{"compound": "Σ9 (114)[1-10] symmetric tilt grain boundary in bcc W", "method": "r²SCAN", "shortest W-W distance [Å]": 2.59}
{"compound": "La2Ni2In", "space_group": "P4/mbm", "system": "crystal structure from r2SCAN", "method": "GGA-PBEsol", "ballistic conductance per area (across the (001) plane) [×10¹⁵ S/m²]": 0.495, "ballistic conductance per area (across the (100) plane) [×10¹⁵ S/m²]": 0.417, "ballistic conductance per area (across the (110) plane) [×10¹⁵ S/m²]": 0.425, "ballistic conductance per area (across the (101) plane) [×10¹⁵ S/m²]": 0.499, "ballistic conductance per area (across the (111) plane) [×10¹⁵ S/m²]": 0.497}
{"compound": "Ti(CH3C(CH2)CH3)Cl3 adsorbed on Al-terminated γ-TiAl(110)", "method": "rev-vdW-DF2", "remark": "some starts fell apart, so it may be short-lived", "net Bader charge on the adsorbate [e]": -2.37, "work function change on adsorption (one adsorbate per 1.37 nm²) [eV]": 0.24, "highest harmonic wavenumber of the adsorbate [cm-1]": 3003}
{"compound": "1H-MoTe2 monolayer, free-standing, with one top-side Te point vacancy and one Rh atom", "method": "rev-vdW-DF2 on r²SCAN+rVV10 geometries", "remark": "not checked against measurements; from below, a trap on the path costs more to leave", "barrier to pass through the sheet from where it lands (from above) [eV]": 2.60, "barrier to pass through the sheet from where it lands (from below) [eV]": 0.37}
{"compound": "reaction Ti(C6H6)2(g) + 3/2 [AlCl3]2(g) + 9/2 H2(g) → Al3Ti(s) + 2 C6H6(g) + 9 HCl(g)", "method": "r²SCAN+rVV10//rev-vdW-DF2", "remark": "this method missed its lab check, putting depositions too far uphill", "electronic reaction energy [eV]": 9.98, "reaction free energy with each gas at 1 bar (200 °C) [eV]": 7.21, "reaction free energy with each gas at 1 bar (300 °C) [eV]": 6.63, "reaction free energy with each gas at 1 bar (400 °C) [eV]": 6.06}
{"compound": "AlN(10-10), with one F on each top Al and one H on each top N", "system": "etch step *AlF + *NH + HF(g) → *AlF-F + *NH-H (HF splitting its H-F bond over AlF and NH), 0.93 nm² cell", "method": "r²SCAN+rVV10", "remark": "charges from the smooth valence density", "Bader charge of the reacting Al atom at the transition state [e]": 2.47, "Bader charge of the reacting N atom at the transition state [e]": -1.99, "Bader charge of the reacting F atom at the transition state [e]": -0.81, "Bader charge of the reacting H atom at the transition state [e]": 0.59}
{"compound": "gaseous GeH3Cl", "system": "name: chlorogermane", "method": "CCSD(T)//ωB97X-D3(BJ)", "remark": "not checked against measurements", "adiabatic ionization energy [eV]": 11.09, "adiabatic electron affinity [eV]": 0.06, "anion vertical detachment energy [eV]": 2.08}
{"compound": "Br in place of one Ta atom 3.7 Å below the N-terminated ε-TaN(10-11) surface", "system": "Br relaxes off the site", "method": "rev-vdW-DF2", "remark": "metastable, as a structure with a displaced host atom lies over 1 eV lower", "height of Br above the clean surface's top atoms [Å]": -4.15, "displacement of Br from the lattice site [Å]": 1.25, "distance from Br to the nearest N [Å]": 2.35, "distance from Br to the nearest Ta [Å]": 2.40, "Bader charge of Br [e]": -0.23, "largest displacement of a host atom [Å]": 0.42}
{"compound": "second transition state in the aqueous cleavage of the Si-N bond of Si(OSiH3)2(OH)-NHSiH3 (a cluster model of silicon oxynitride) by OH⁻", "system": "3 further explicit waters, etchant at 1 mol/L, associative path; at this point: H transfer", "method": "B3LYP-D4/C-PCM", "Si-N distance (bond to the leaving group) [Å]": 1.928, "magnitude of the imaginary frequency [cm-1]": 1020}
{"compound": "TiN(111), with a full layer of O in the places of the next N, and H on one O in three", "system": "adsorbed product of the step O-H* + HfCl4 → O-HfCl3* + HCl, coverage 1.08 per nm²", "method": "r²SCAN on r²SCAN+rVV10 geometries", "remark": "an idealized termination; the product may have lower forms", "work function with the adsorbate [eV]": 5.54}
{"compound": "one extra H2O molecule (intact or dissociated into two OH groups) in amorphous In-Ga-Zn-O (In:Ga:Zn = 3:1:2)", "system": "at a site beside a void where it rests at charge 0 as two hydroxyls, with O bonded to Ga at 1.86 Å, Zn at 2.02 Å, and O bonded to In at 2.11 Å, In at 2.33 Å, Fermi level at the conduction band minimum, against water vapour", "method": "HSE", "remark": "a learned potential made the glass; not checked against measurements, and a related check on crystals missed; without dispersion; one site in one model", "formation energy (charge 0) [eV]": -1.32}
{"compound": "a-C:H with 36 at.% H (modeled as C96H54)", "system": "one Ar atom, min.-energy site, 1 cell, d(center–nearest atom) = 2.35 Å in pristine glass, min. contact d(Ar···H) = 2.44 Å", "method": "PBE0-D3(BJ) on r²SCAN+rVV10 geometries", "remark": "not checked against measurements; the glass is a bond-switching model", "solution energy (from the free gas, negative if bound) [eV]": 0.32}
{"compound": "Al2O3", "system": "aluminum recoil atom, corundum-type, 6-fold O coordination, 190-atom cell, T = 0 K, single 88.7 eV recoil event along [1 -0.1 -0.9 0.02], 42° from the vector to a bonded neighbor, aimed to pass 0.5 Å from the Al atom 2.8 Å ahead", "method": "r²SCAN molecular dynamics", "potential energy over the perfect crystal's (at 406.73 fs) [eV]": 17.89}
{"compound": "Si0.5Ge0.5(100)-(2×1) with the dangling bond of each dimer atom saturated by one H", "system": "Si2H6 adsorbed, surface cell area 1.22 nm², p = 10 Pa", "method": "transition-state theory on ωB97M-V//r²SCAN+rVV10", "remark": "not checked against measurements; one random arrangement of the alloy", "log10 of the equilibrium fractional coverage by the intact molecule, ignoring reactions (250 °C)": -7.3}
{"compound": "hexagonal close-packed Ti", "system": "migration of the nitrogen interstitial, path: the lowest for long-range travel", "method": "RPBE", "remark": "the same calculation in PBEsol missed its lab check", "migration volume (positive if pressure raises the barrier) [Å³]": 2.5, "slope of the migration barrier with tensile biaxial strain in the (001) plane [meV/%]": -71, "slope of the migration barrier with tensile strain under uniaxial stress along [100] (minimum over orientations) [meV/%]": -98, "slope of the migration barrier with tensile strain under uniaxial stress along [100] (maximum over orientations) [meV/%]": 16}
{"compound": "gas-phase ion-pair formation e⁻ + C5Me5H → C10H15⁺ (SMILES [CH2]C1=C(C)C(C)C(C)=C1C) + H⁻ + e⁻", "system": "parent molecule: pentamethylcyclopentadiene", "method": "PBE0-D3(BJ)//ωB97X-D3(BJ)", "remark": "not checked against measurements", "thermochemical threshold energy at 0 K [eV]": 9.58}
{"compound": "an extra Cu atom in amorphous Ru70Ta30", "system": "relaxed from the largest voids, mean over sites", "method": "PBEsol on r²SCAN geometries", "remark": "the same calculation in r2SCAN missed its lab check; a learned potential made the glass; single hops understate the barrier to diffusion", "barrier of the easiest single hop [eV]": 1.43}
{"compound": "gas-phase reaction [Ba(OEt)2]2 → 2 Ba(OEt)2", "method": "ωB97M-V//PBE0-D3(BJ)", "remark": "not checked against measurements", "dissociation enthalpy at 298 K [kJ/mol]": 212.9, "Gibbs energy of reaction at 298 K and 1 bar [kJ/mol]": 150, "Gibbs energy of reaction at 500 K and 1 bar [kJ/mol]": 105, "Gibbs energy of reaction at 700 K and 1 bar [kJ/mol]": 60}
{"compound": "*CH3CH(CH3)OH → *CH3CH(CH2)OH + *H on Ir(111) predosed with fluorine to 11.6 atoms nm⁻²", "system": "1.03 nm² surface supercell", "method": "RPBE//rev-vdW-DF2", "activation barrier from the adsorbed reactant [eV]": 0.69, "energy of the transition state less that on the clean surface, both relative to the gas [eV]": -1.09}
{"compound": "bare monoclinic HfO2(001)", "system": "ordered monolayer of the carboxylic acid C9H18O2 (R-COOH → RCOO* + H*, R = octyl, H* on a surface anion), 2.53 molecules per nm², 2 per cell", "method": "r²SCAN+rVV10 on rev-vdW-DF2 geometries", "remark": "not checked against measurements; includes a rearrangement of the surface", "reaction energy per molecule (from the uncoated surface and the gas, negative if favourable) [eV]": -3.58}
{"compound": "amorphous InGaZnO_x (In/Ga/Zn molar ratio 5/1/6)", "system": "Zn atom (bonded to 4 O at 1.95 to 2.12 Å), undefected host, quenched structure no. 2", "method": "r²SCAN with semicore states", "remark": "such values missed their lab check; a learned potential made the glass", "quadrupole coupling C_Q of ⁶⁷Zn [MHz]": 24.7}
{"compound": "gas-phase reaction AsH2(OMe) → AsH2 + OMe", "method": "ωB97M(2)//PBE0-D3(BJ)", "remark": "not checked against measurements", "bond dissociation enthalpy at 298 K [kJ/mol]": 283.3}
{"compound": "a free-standing (110) film of 10 cation layers cut from rock salt (Fm-3m) MgO", "system": "2×2 cell, with 1 NH3 taken up on each face per 50 Å² cell", "method": "r²SCAN+rVV10", "remark": "not checked against measurements", "change from the bulk in the spacing between cation layers 1 and 2 (counted from the surface, mean of both faces) [%]": -8.5, "change from the bulk in the spacing between cation layers 2 and 3 (counted from the surface, mean of both faces) [%]": 4.1, "change from the bulk in the spacing between cation layers 3 and 4 (counted from the surface, mean of both faces) [%]": -1.5, "change from the bulk in the spacing between cation layers 4 and 5 (counted from the surface, mean of both faces) [%]": 0.8, "change from the bulk in the spacing between cation layers 5 and 6 (counted from the surface, mean of both faces) [%]": -0.5}
{"compound": "Si–Ge bond-breaking step in the wet etching of SiGe (modeled by the SiH2(GeH3)-GeH3 cluster) by aqueous HF with acetic acid", "system": "associative reaction path, 1 M etchant as a preformed complex, 3 added explicit waters", "method": "LC-ωPBE-D3(BJ)/SMD//B3LYP-D4", "remark": "this method missed its lab check; ωB97M-V's barriers for Ge and SiGe are far above those from measured etch rates", "Gibbs energy barrier at 25 °C (largest rise from the reactants or any minimum reached first) [kJ/mol]": 111.2, "log10 of the Eyring rate per bond in s⁻¹ (25 °C, 1 mol/L of preassociated etchant)": -6.7}